Computed values

| Crystal | Symmetry | System | experiment | Functional | Result |
|---|---|---|---|---|---|
| LiIrGa2 | - | film, in (110) orientation,, thickness ≈ 8 Å | - | GGA-PBEsol | a-axis lattice constant 4.266 Å; b-axis length 6.033 Å; mean nearest-neighbor separation 2.564 Å; geometric thickness (center to center of the outermost atoms) 7.619 Å |
| ordered Sc0.6In0.4N | #166 | substitutional S impurity at the N site (next to 3 In and 3 Sc), 20% S-doped | - | GGA-PBEsol | a-axis lattice constant 3.280 Å; lattice constant c 41.52 Å; average nearest-neighbor distance at the 6-coordinate dopant site 2.630 Å; volume change per atom 10.45 % |
| scheelite-type calcium selenate | - | - | a = 5.047, c = 11.664 Å (tetragonal) | GGA-PBEsol | a-axis lattice constant 5.054 Å; lattice constant c 11.59 Å |
| ordered Hg0.5Mg0.5S | #123 | - | - | GGA-PBEsol | a-axis lattice constant 3.785 Å; lattice constant c 5.356 Å; crystallographic density Dx 6.254 g/cc; mean nearest-neighbor separation 2.677 Å; minimum nearest-neighbour distance 2.677 Å |
| Te5Se | P2 | - | - | GGA-PBE | a-axis lattice constant 5.805 Å; b-axis length 4.520 Å; lattice constant c 7.668 Å |
| Ag5InSn2 | #25 | substitutional Ga impurity at the Sn site (site 2 of 2), 12.5% Ga-doped | - | GGA-PBE | a-axis lattice constant 4.850 Å; b-axis length 6.412 Å; lattice constant c 5.265 Å; average nearest-neighbor distance at the 12-coordinate dopant site 2.982 Å; volume change per atom -0.954 % |
| ordered CuIn0.5Al0.5O2 | #10 | - | - | GGA-PBEsol | a-axis lattice constant 5.409 Å; b-axis length 3.060 Å; lattice constant c 5.970 Å |
| NbTiN2 | #156 | substitutional C impurity at the N site (next to 1 Nb and 3 Ti), 5.56% C-doped | - | GGA-PBEsol | a-axis lattice constant 3.229 Å; lattice constant c 5.518 Å; average nearest-neighbor distance at the 4-coordinate dopant site 2.060 Å; volume change per atom 1.047 % |